Task: estimate the PBE0-D3(BJ) result for gaseous Mo(OH)4.
Answer: shortest Mo-O distance (centre to ligand) 1.884 Å, longest Mo-O distance (centre to ligand) 1.933 Å, intrinsic atomic orbital charge on the central Mo 1.64 e and Bader charge on the central Mo 2.27 e

Q: What does PBE0-D3(BJ) give for gaseous [Mo(OiPr)4]2 (remark: a ground state's spin is unsure)?
A: The shortest Mo-O distance (centre to ligand) is 1.883 Å, the longest Mo-O distance (centre to ligand) is 2.217 Å, the intrinsic atomic orbital charge on the central Mo is 1.55 e, the Bader charge on the central Mo is 2.27 e and the distance between the two central atoms is 3.323 Å.

Task: estimate the ωB97X-D3(BJ) result for gaseous MoO2Cl2(NHMe2)⁺ (doublet, in loosely held pieces, cation of: dichloro(dimethylamine)dioxomolybdenum).
Answer: shortest Mo-O distance 1.651 Å, shortest Mo-Cl distance 2.213 Å and Mo-N distance 4.195 Å

Q: What does PBE0-D3(BJ) give for gaseous MoO2(OH)2?
A: The shortest Mo-O distance (centre to ligand) is 1.673 Å, the longest Mo-O distance (centre to ligand) is 1.873 Å, the intrinsic atomic orbital charge on the central Mo is 1.84 e and the Bader charge on the central Mo is 2.72 e.

Q: What does ωB97X-D3(BJ) give for gaseous MoOCl(OEt)⁺ (doublet, cation of: chloro(ethoxo)oxomolybdenum)?
A: The shortest Mo-O distance (center to ligand) is 1.631 Å, the longest Mo-O distance (center to ligand) is 1.766 Å, the Mo-Cl distance is 2.190 Å, the smallest Cl-Mo-O angle is 113 degrees, the largest Cl-Mo-O angle is 117 degrees and the O-Mo-O angle is 112 degrees.

Task: estimate the PBE0-D3(BJ) result for gaseous Mo(OMe)6.
Answer: shortest Mo-O distance (centre to ligand) 1.880 Å, longest Mo-O distance (centre to ligand) 1.900 Å, intrinsic atomic orbital charge on the central Mo 1.89 e and Bader charge on the central Mo 2.90 e

Task: estimate the ωB97X-D3(BJ) result for gaseous MoO2Cl(OMe)⁺ (doublet, cation of: chloro(methoxo)dioxomolybdenum).
Answer: shortest Mo-O distance (center to ligand) 1.646 Å, longest Mo-O distance (center to ligand) 2.061 Å, Mo-Cl distance 2.204 Å, smallest Cl-Mo-O angle 112 degrees, largest Cl-Mo-O angle 115 degrees and smallest O-Mo-O angle 105 degrees

Task: estimate the ωB97X-D3(BJ) result for gaseous MoO2Cl(OMe)⁻ (doublet, anion of: chloro(methoxo)dioxomolybdenum).
Answer: shortest Mo-O distance (center to ligand) 1.709 Å, longest Mo-O distance (center to ligand) 1.948 Å, Mo-Cl distance 2.376 Å, smallest Cl-Mo-O angle 94 degrees, largest Cl-Mo-O angle 112 degrees and smallest O-Mo-O angle 110 degrees

Q: What does ωB97X-D3(BJ) give for gaseous MoO2(Me-amd)2⁺ (doublet, cation of: bis(N,N'-dimethylacetamidinato)dioxomolybdenum)?
A: The shortest Mo-O distance (center to ligand) is 1.664 Å, the longest Mo-O distance (center to ligand) is 1.674 Å, the shortest Mo-N distance (center to ligand) is 2.026 Å, the longest Mo-N distance (center to ligand) is 2.506 Å, the smallest N-Mo-N angle is 54 degrees and the largest N-Mo-N angle is 143 degrees.

Q: What does ωB97X-D3(BJ) give for gaseous MoO2Cl2⁺ (doublet, cation of: dichlorodioxomolybdenum)?
A: The shortest Mo-O distance (center to ligand) is 1.637 Å, the longest Mo-O distance (center to ligand) is 1.803 Å, the Mo-Cl distance (center to ligand) is 2.165 Å, the Cl-Mo-Cl angle is 112 degrees, the smallest Cl-Mo-O angle is 110 degrees and the largest Cl-Mo-O angle is 112 degrees.

Task: estimate the ωB97X-D3(BJ) result for gaseous MoO2Cl2(AsH3)⁻ (doublet, in loosely held pieces, anion of: (arsine)dichlorodioxomolybdenum).
Answer: shortest Mo-O distance 1.702 Å, shortest Mo-Cl distance 2.349 Å and Mo-As distance 3.903 Å

Task: estimate the ωB97X-D3(BJ) result for gaseous MoO2Cl2(OMe2)⁻ (doublet, in loosely held pieces, anion of: dichloro(dimethyl ether)dioxomolybdenum).
Answer: shortest Mo-O distance 1.701 Å and shortest Mo-Cl distance 2.352 Å

Q: What does ωB97X-D3(BJ) give for gaseous MoOCl(OiPr) (name: chloro(isopropoxo)oxomolybdenum)?
A: The shortest Mo-O distance (center to ligand) is 1.655 Å, the longest Mo-O distance (center to ligand) is 1.867 Å, the Mo-Cl distance is 2.290 Å, the smallest Cl-Mo-O angle is 115 degrees, the largest Cl-Mo-O angle is 117 degrees and the O-Mo-O angle is 127 degrees.

Task: estimate the ωB97X-D3(BJ) result for gaseous MoOCl(OtBu)⁻ (doublet, anion of: (tert-butoxo)chlorooxomolybdenum).
Answer: shortest Mo-O distance (center to ligand) 1.678 Å, longest Mo-O distance (center to ligand) 1.938 Å, Mo-Cl distance 2.353 Å, smallest Cl-Mo-O angle 118 degrees, largest Cl-Mo-O angle 120 degrees and O-Mo-O angle 122 degrees